Calculated properties

At the PBE+D3+SOC level, a sheet of TlGaSeTe in P63mc (1 layer) (remark: doubtful) shows an electron affinity (EA) of 4.5 eV.